monoclinic Cu$_{2}$MgSiSe$_{3}$S in Cm / r²SCAN / calculated band gap: 1.46 eV
monoclinic CaAs$_{2}$ (calcium arsenide) in P2$_{1}$/m / r2SCAN+rVV10 / shear modulus: 34 GPa / Young's modulus: 84 GPa
hexagonal InGaS$_{3}$ (indium gallium sulfide) in P6$_{1}$, point defect $\mathrm{Zn_{Ga}}$ / the study of a defect (r2SCAN, against HSE06's band edges) / defect's formation energy in mid-gap, under the growth that favours it: 0.72 eV
Rh2SnTe in P21/c / r2SCAN+rVV10 / density: 9.83 g/cm³ / energy above competing phases: 45 meV/atom / cohesive energy: 4.84 eV/atom / states at Fermi level: 0.48 per eV per atom